First-principles data

Rh$_2$Ga$_9$ (space group #14) (at the r2SCAN equilibrium geometry, lattice constants ordered b < a < c) was studied in PBEsol + Boltzmann transport with a constant mean free path (remark: the same calculation in r2SCAN missed its lab check), where its apparent carrier density from the size of the mean Hall coefficient at 295 K equals 5.26 ×10²² cm⁻³ and its Hall mobility at 295 K per nm of mean free path equals 0.473 cm²/(V s).
La$_3$GaBr$_3$ (space group #221) (structure optimized with r2SCAN) was studied in r2SCAN + Boltzmann transport with a constant mean free path (remark: this method missed its lab check; without dispersion, so weakly bound layers or chains may lie too far apart), where its apparent carrier density from the size of the mean Hall coefficient at 295 K equals 0.573 ×10²² cm⁻³ and its Hall mobility at 295 K per nm of mean free path equals 2.31 cm²/(V s).
A15 V$_3$Co (structure optimized with r2SCAN) was studied in LAK + Boltzmann transport with a constant mean free path (remark: the same calculation in r2SCAN missed its lab check), where its apparent carrier density from the size of the mean Hall coefficient at 295 K equals 3.70 ×10²² cm⁻³ and its Hall mobility at 295 K per nm of mean free path equals 1.13 cm²/(V s).
Within r2SCAN with spin–orbit coupling + Boltzmann transport with a constant mean free path, CaIr$_3$Si$_7$ (space group #167) (structure optimized with r2SCAN) (remark: the same calculation in r2SCAN missed its lab check) is found to have an apparent carrier density from the size of the mean Hall coefficient at 295 K of 1.52 ×10²² cm⁻³ and a Hall mobility at 295 K per nm of mean free path of 1.17 cm²/(V s).